CaPdCu4 (space group P-6m2) was studied in DFT-r2SCAN, where its interband ε2 (3 eV) equals 9.0 and its interband ε2 (5 eV) equals 4.4. Sc5Rh4Si6 (space group Immm) was studied in DFT-r2SCAN, where its interband ε2 (3 eV) equals 15 and its interband ε2 (5 eV) equals 8.2. Within DFT-r2SCAN, full-Heusler Fe2MnSi is found to have an interband ε2 (0.5 eV) of 33, an interband ε2 (0.75 eV) of 38, an interband ε2 (1 eV) of 25, an interband ε2 (1.25 eV) of 26, an interband ε2 (1.5 eV) of 25 and an interband ε2 (2 eV) of 21. Within DFT-r2SCAN, SrMg4Si2 (space group P4_2/mnm) is found to have an interband ε2 (3 eV) of 16 and an interband ε2 (5 eV) of 4.6. Pd2Pt3Ge2 (space group C2/m) was studied in DFT-r2SCAN, where its interband ε2 (0.5 eV) equals 58, its interband ε2 (0.75 eV) equals 34, its interband ε2 (1 eV) equals 25, its interband ε2 (1.25 eV) equals 25, its interband ε2 (1.5 eV) equals 21 and its interband ε2 (2 eV) equals 16. Within r2SCAN+rVV10, MgIn4SnSe8 (space group R3m) is found to have an interband ε2 (0.5 eV) of 2.7, an interband ε2 (0.75 eV) of 1.3, an interband ε2 (1 eV) of 1.5, an interband ε2 (1.25 eV) of 2.5, an interband ε2 (1.5 eV) of 1.1 and an interband ε2 (2 eV) of 1.8. Within DFT-r2SCAN, C15 HfNi2 (space group Fd-3m) is found to have an interband ε2 (3 eV) of 15 and an interband ε2 (5 eV) of 9.6. Au2AgIn (space group I-4m2) was studied in DFT-r2SCAN, where its interband ε2 (3 eV) equals 5.0 and its interband ε2 (5 eV) equals 4.0. Pd2Au6Ga (space group P-1) was studied in DFT-r2SCAN, where its interband ε2 (3 eV) equals 9.7 and its interband ε2 (5 eV) equals 5.9. Within DFT-r2SCAN, Ti2RhPtCu2Al2 (space group P-4m2) is found to have an interband ε2 (3 eV) of 12 and an interband ε2 (5 eV) of 12. Within DFT-r2SCAN, Sc2Mg2AuCd3 (space group P-4m2) is found to have an interband ε2 (3 eV) of 18 and an interband ε2 (5 eV) of 8.5. Ti5Si2P (space group I4/mcm) was studied in DFT-r2SCAN, where its interband ε2 (3 eV) equals 13 and its interband ε2 (5 eV) equals 9.0.